Computed values

When a neutral Bi atom on Sb's site in clean GaSb(110) (1.58 nm² cell) is calculated with r2SCAN+rVV10, the top-layer Bi Bader charge is -0.17 e, the net Bader charge on the Bi atom in the second atomic layer is -0.29 e, the QTAIM charge of the Bi atom in the third atomic layer is -0.29 e, the net Bader charge on the Bi atom, fourth atomic layer is -0.29 e and the Bader charge of the Bi atom in the sixth atomic layer is -0.29 e.
When a Bi-on-Si substitution in zircon-type HfSiO4 is calculated with r²SCAN, the net atomic charge of Bi from Bader analysis, defect charge state +1 is 2.49 e, the net atomic charge of Bi from Bader analysis, defect charge state -1 is 1.91 e, the net atomic charge of Bi from Bader analysis, defect charge state -2 is 1.41 e, the net atomic charge of Bi from Bader analysis, defect charge state -3 is 1.07 e, the net atomic charge of Bi from Bader analysis, defect charge state -4 is 0.67 e and the net atomic charge of Bi from Bader analysis, defect charge state -5 is 0.04 e.
We ran r²SCAN on Bi on Te's site in α-TeO2 in P41212 and found that its net atomic charge of Bi from Bader analysis, defect charge state +1 is 2.07 e and its net atomic charge of Bi from Bader analysis, defect charge state -1 is 2.02 e.